Simulation summary

BEEF-vdW gives Lu4SnC2Bi (P-6m2) (on the lattice of Lu4SnC2Sb) a density of states N(E) averaged over approximately EF ± 0.2 eV of 0.345 states/eV per atom.
vdW-DF2 gives Rh3CuGa2 (P-3m1) a density of states N(E) averaged over approximately EF ± 0.2 eV of 0.481 states/eV per atom.
rev-vdW-DF2 gives IrPdCuGa (F-43m) (-2% biaxial strain in the (001) plane) a density of states N(E) averaged over approximately EF ± 0.2 eV of 0.338 states/eV per atom, an average Fermi velocity of 5.926 10⁵ m/s, an energy relative to the unstrained structure of 5.068 meV per atom and a mean in-plane stress (negative in compression) of -2.531 GPa.
sX-LDA gives AuCu (P-6m2) a density of states N(E) averaged over approximately EF ± 0.2 eV of 0.213 states/eV per atom and an average Fermi velocity of 15.51 10⁵ m/s.
vdW-DF-cx predicts that Ir4N (Pm-3m) has a density of states N(E) averaged over approximately EF ± 0.2 eV of 1.458 states/eV per atom, a modulus of rigidity (Hill average) of 76.46 GPa, a Young's modulus (Voigt–Reuss–Hill average) of 212.8 GPa, a single-crystal elastic constant C11 of 511.2 GPa, a single-crystal elastic constant C12 of 235.3 GPa and a single-crystal elastic constant C44 of 50.38 GPa.
rev-vdW-DF2 predicts that ZrZn3 (Pm-3m) has a density of states N(E) averaged over approximately EF ± 0.2 eV of 0.659 states/eV per atom and an average Fermi velocity of 4.275 10⁵ m/s.
OFR2 gives ErCu4Zn (F-43m) a density of states N(E) averaged over approximately EF ± 0.2 eV of 0.907 states/eV per atom, a spin polarization near the Fermi level of -47.43 % and a largest atomic spin magnetic moment of 2.674 μB.
LDA gives Nb2CrMn (Fm-3m) (on the lattice of Nb2CrRu) a density of states N(E) averaged over approximately EF ± 0.2 eV of 0.801 states/eV per atom and a largest atomic spin magnetic moment of 0.000 μB.
WC predicts that MnRuPdAl (F-43m) (on the lattice of MnRuNiAl) has a density of states N(E) averaged over approximately EF ± 0.2 eV of 0.529 states/eV per atom, an average Fermi velocity of 1.788 10⁵ m/s, a spin polarization near the Fermi level of 77.84 % and a largest atomic spin magnetic moment of 3.194 μB.
r2SCAN predicts that TiTaWCu (F-43m) has a density of states N(E) averaged over approximately EF ± 0.2 eV of 0.873 states/eV per atom, an average Fermi velocity of 3.367 10⁵ m/s, a free-carrier plasma energy averaged over all directions of 4.626 eV and an orientationally averaged ρλ figure of merit of 8.928 10⁻¹⁶ Ω m².
mTASK predicts that HfV3CN2 (Imm2) has a density of states N(E) averaged over approximately EF ± 0.2 eV of 0.555 states/eV per atom.
rev-vdW-DF2 gives ZrAu2Ga (Fm-3m) a density of states N(E) averaged over approximately EF ± 0.2 eV of 0.388 states/eV per atom.
HSE06 gives FeNi2Ge (Fm-3m) a density of states N(E) averaged over approximately EF ± 0.2 eV of 0.336 states/eV per atom, a spin polarization near the Fermi level of -16.21 % and a largest atomic spin magnetic moment of 3.385 μB.
r2SCAN gives VCrNi8 (P4/m) a density of states N(E) averaged over approximately EF ± 0.2 eV of 1.217 states/eV per atom.
AM05 predicts that NbVCN (P-6m2) has a density of states N(E) averaged over approximately EF ± 0.2 eV of 0.719 states/eV per atom, a spin polarization near the Fermi level of 5.23 % and a largest atomic spin magnetic moment of 0.188 μB.
LDA predicts that BAl3P2Sb2 (Cm) has a density of states N(E) averaged over approximately EF ± 0.2 eV of 0.067 states/eV per atom.